DFT results

dolomite-type BaB2SnO6 | r²SCAN (remark: doubtful) | mean lattice thermal conductivity at 300 K 4.063 W/(m K) | lattice thermal conductivity across the c axis at 300 K 4.931 W/(m K) | lattice thermal conductivity along the c axis at 300 K 2.328 W/(m K) | mean lattice thermal conductivity at 300 K with a single isotope of each element 4.104 W/(m K) [experiment: thermal conductivity = 5.3 W/(m K) (dolomite type, ceramic), thermal conductivity = 5.4 W/(m K) (low-temperature cofired ceramic)]
α-GeTe, (0001) plane strained biaxially by +1% | GGA-PBEsol (remark: doubtful: two programs disagree under PBEsol) | mean lattice thermal conductivity at 300 K 3.772 W/(m K) | lattice thermal conductivity across the c axis at 300 K 4.092 W/(m K) | mean lattice thermal conductivity at 300 K with a single isotope of each element 3.862 W/(m K) [experiment: GeTe (R3m): thermal conductivity = 3 W/(m K) (1e+21 carriers per cm³, 300 K, lattice part, pristine, p-type); unstrained GeTe (R3m): thermal conductivity = 4.4 W/(m K)]
ordered Hf0.75Zr0.25O2 (space group P-4m2), (100) plane strained biaxially by -1.5% | GGA-PBEsol (remark: doubtful) | mean lattice thermal conductivity at 300 K 3.931 W/(m K) | lattice thermal conductivity across the c axis at 300 K 4.416 W/(m K) | lattice thermal conductivity along the c axis at 300 K 2.962 W/(m K) | mean lattice thermal conductivity at 300 K with a single isotope of each element 3.935 W/(m K)
ordered Mg0.875Cd0.125O (space group R-3m) | PET-OMat-S+D3(BJ) (machine-learned potential) | mean lattice thermal conductivity at 300 K 14.13 W/(m K) | lattice thermal conductivity across the c axis at 300 K 18.04 W/(m K) | lattice thermal conductivity along the c axis at 300 K 6.318 W/(m K) | mean lattice thermal conductivity at 300 K with a single isotope of each element 15.08 W/(m K)